DD-r2SCAN predicts that a Fe-for-Si substitution in 4H-SiC (hexagonal Si site, spin moment 3 μB in charge state +1 and 4 μB in charge state 0) (remark: the spin is unsure; such barriers missed their lab check, and real ones can be far lower) has a Marcus-theory energy barrier to hole capture, initial charge 0 of 0.08 eV.
r2SCAN predicts that the complex formed by a C-for-O substitution and a Sn-for-Hf substitution in baddeleyite-type HfO2 (O site in a shell of 3 Hf, mean radius 2.08 Å, charge states +1 and 0 with net moments of 1 μB and 2 μB respectively) (remark: one charge is never the lowest (negative U); the spin is unsure; one vibration describes it poorly; the host also self-traps holes; from an extrapolated curve; such barriers missed their lab check, and real ones can be far lower) has a Marcus-theory energy barrier to hole capture, initial charge 0 of 0.06 eV.
HSE06 predicts that the complex formed by a Ga-for-In substitution and an In vacancy in cubic In2O3 (In sites with 6 O ligands, mean bond length 2.19 Å, and 6 O ligands, mean bond length 2.19 Å, net spin moment 0 μB when the charge is -1 and 1 μB when it is -2, metastable geometry at charge -1) (remark: a lower electronic state was found; one charge is never the lowest (negative U); one vibration describes it poorly; from an extrapolated curve; such barriers missed their lab check, and real ones can be far lower) has a Marcus barrier for conduction-band electron capture by the -1 charge state of 0.61 eV.